We ran r2SCAN+rVV10 on rev-vdW-DF2 geometries on an ordered monolayer of the phosphonic acid C6H6F9O3P (R-PO(OH)2 → RPO3H* + H*, R = 1H,1H,2H,2H-perfluorohexyl, H* on a surface anion) on bare AlN(10-10) surface (remark: not checked against measurements; a small difference, which magnifies errors; at one density or more, protons moved, so the layer isn't quite the equation's product) and found that its ΔE_rxn per additional molecule for a coverage change from 2.16 to 2.59 nm⁻² (exothermic if negative) is -6.3 eV and its ΔE_rxn per additional molecule for a coverage change from 2.59 to 3.24 nm⁻² (exothermic if negative) is -8.1 eV.
When gaseous Rh(PF3) (name: (trifluorophosphine)rhodium) is calculated with binary-encounter-Bethe (BEB) theory on G0W0 levels//ωB97X-D3(BJ) (remark: not checked against measurements), the electron-impact TICS at 50 eV is 11.9 Å², the electron-impact TICS at 70 eV is 13.0 Å², the electron-impact TICS at 100 eV is 13.2 Å², the electron-impact TICS at 200 eV is 11.3 Å², the electron-impact TICS at 500 eV is 7.13 Å² and the electron-impact TICS at 1000 eV is 4.45 Å².
We ran LAK on r2SCAN geometries on a Zn atom (bonded to 4 O at 1.96 to 2.01 Å) in amorphous InZnO_x (In/Zn = 1/5) (sample 6, generated by quenching, no defect introduced) (remark: such values missed their lab check; a learned potential made the glass) and found that its C_Q (e²qQ/h) of ⁶⁷Zn is 14.5 MHz.
We ran r2SCAN on HSE06 geometries on a Cu dopant on a Ga site in GaP (charge -1, spin 1/2, about C1 symmetry, nucleus: P with 4 Ga at 2.36 to 2.39 Å, 5.93 Å from the atom with the most spin) and found that its spin density integrated over the atom's Voronoi cell is 0.033 electrons.
We ran r2SCAN with HSE06 band edges on Ni on Zn's site in MgZn7Se8 in F-43m (an ordered alloy, on the 24g site with 4 Se neighbours at a mean 2.46 Å, with the pure elements as reservoirs) (remark: not checked against measurements) and found that its defect formation energy E^f for a mid-gap Fermi level is 1.50 eV and its defect charge state q (EF at midgap) is 0.00 e.
We ran DFT-PBEsol on atomic Cl_ads on the (110) face of RuAl in Pm-3m, No. 221 (unreconstructed (5 4 -1), [1-11]-oriented steps, w = 10.9 Å, step-site Cl at 1 per 10.3 Å of step, coordination 1 Al(edge) + 1 Ru(edge)) (remark: converged only to about 0.04 eV) and found that its work function change relative to the clean surface is 0.15 eV.
We ran a mean-field microkinetic model on rev-vdW-DF2 (worse than guessing on published processes) on thermal ALD of MoSi₂ on Mo/Si-terminated tetragonal MoSi₂(110) from MoCl₄, then SiH₄ (doses: 10 Pa for 2 s then 100 Pa for 10 s, with 5 s purges) (remark: this model missed its lab check; the precursor may go on decomposing, so the real window may end far lower; a dose's limit may be the assumed depth at some temperatures) and found that its T_low of the atomic layer deposition window, scanned from 50 to 400 °C is 200 °C and its highest temperature of the ALD window, scanned from 50 to 400 °C is 400 °C.
When B–N bond rupture of B(NH₂)₂–NHB(NH₂)₂, a boron nitride cluster model, by water-solvated HF (associative pathway, 3 additional explicit waters, etchant concentration 1 mol/L) is calculated with LC-ωPBE-D3(BJ)/SMD//B3LYP-D4 (remark: this method missed its lab check; probably overstates the barrier, as another protonated group would leave first), the maximum Gibbs energy rise from the reactants or any minimum to a later transition state at 25 °C is 44.7 kJ/mol and the lg(k/s⁻¹) per bond from Eyring theory at 25 °C and c(etchant) = 1 mol/L is 5.0.
We ran transition-state theory with Eckart tunneling on ωB97M-V//ωB97X-D3(BJ) on the vapor-phase conversion of Pt(CH₂CHCH₂)₂ into PtH(CH₂CHCH₂)₂Cl via HCl oxidative addition (remark: this method missed its lab check on rates; may be far slower at low pressure) and found that its log₁₀ reaction probability per collision (100 °C, high-pressure limit) is -16.4, its log₁₀ reaction probability per collision (200 °C, high-pressure limit) is -13.7, its log₁₀ reaction probability per collision (300 °C, high-pressure limit) is -11.9 and its log₁₀ reaction probability per collision (400 °C, high-pressure limit) is -10.7.
When wurtzite AlN co-doped with Zn (8.33% of cation sites) and Hf (8.33% of cation sites) ((0001) film, in-plane biaxial strain +1%, a single quasi-random Al₄₀Zn₄Hf₄N₄₈ configuration, best (lowest) unconstrained path found for reversing P in 48 f.u.) is calculated with HSE06 on r2SCAN+rVV10 geometries, the computed energy gap (at the transition state) is 3.65 eV.
When defect complex of an oxygen vacancy and an added hydrogen atom near the a-HfO₂/a-SiO₂ heterointerface (model 2) (depth in a-HfO₂ = 0.3 Å, relative to interface 1) is calculated with HISS (remark: one site in one model; a metastable level in HSE06; the glass itself may hold the carrier; the same calculation in HSE06 missed its lab check), the +1/0 trap level above the valence band edge of amorphous HfO₂ is 5.59 eV.
When a slab model of the orthorhombic Pca21 ZrO₂ (011) surface (free-standing, 8 cation layers) (top and bottom surfaces each with 1 adsorbed NH₃ per 38 Å² cell, polar direction c) is calculated with r2SCAN+rVV10 (remark: not checked against measurements; includes the effect of the field from its faces' net charge; the bare film is only metastable; it may have no barrier to the lower form; only metastable), the adsorption energy per NH₃ relative to the bare film (negative if favorable) is -1.306 eV.
When the band of the antisymmetric N-C stretch of CH3 bonded to N (mixed with the rock of CH3 bonded to N; the 3rd highest in wavenumber of 3 such; 2 modes per cell) at the reacting site after the step Ti(NMe2)4 → Ti(NMe2)3* + NMe2* on Ru(0001) (clean) (computational cell 1.0 nm² in area) is calculated with DFT-PBEsol (remark: such values missed their lab check in r2SCAN+rVV10; the product may have lower forms), the harmonic freq. (intensity-weighted avg.) is 1005 cm^-1.
We ran DD-r2SCAN on F on O's site next to Sc on Hf's site in monoclinic HfO2 in P21/c (in its lowest form at each charge) (remark: not checked against measurements) and found that its P_min (q = 0), lowest principal value of the elastic dipole tensor Pij (P > 0 for expansion) is -2.5 eV, its middle principal value of the elastic dipole tensor Pij at q = 0 (positive = expands the crystal) is 0.3 eV and its largest principal value of the elastic dipole tensor in charge state 0 (positive for lattice expansion) is 2.0 eV.
We ran HSE06 on r2SCAN geometries on crystalline InAs (F-43m) containing 6.25 Sn_As impurities per hundred As sites (1.1×10²¹ cm⁻³) (ordered doping with neutral centers, lattice parameters constrained to undoped r2SCAN+rVV10 values, excluding spin-orbit coupling) (remark: not checked against measurements) and found that its E_VBM − EF (pristine host, rigid bands, equal hole concentration) is 0.295 eV and its density of states at the Fermi energy for a rigid-band model of the pristine host with equal hole density is 6e+21 per eV per cm³.
We ran DFT (r2SCAN) on a Ga atom (bonded to 4 O; 2.98 Å from the defect) at an O vacancy (charge +2; the missing O was bonded to 3 Ga; nearest metals Ga at 1.9 Å, Ga at 2.6 Å, Ga at 2.8 Å, Ga at 3.0 Å and Ga at 3.0 Å) in amorphous Ga-Zn oxide (Ga:Zn = 5:1) (remark: such values missed their lab check; a learned potential made the glass; includes a lasting rearrangement of the glass) and found that its nuclear quadrupole coupling constant C_Q of ⁷¹Ga is 18.5 MHz and its electric field gradient asymmetry parameter is 0.48.